DFT results

Compound, Symmetry, System, Theory, Mean outward shift of the defect site's first shell of neighbours [Å], Largest shift of a host atom [Å]
Nb12Pd3In, Pmmm, "neutral Pd vacancy (site 2 of 2), 32-atom cell", r2SCAN meta-GGA, -0.048, 0.094
BaMgZn2Al2, P-3m1, "neutral Mg vacancy, 24-atom cell", r2SCAN meta-GGA, -0.066, 0.222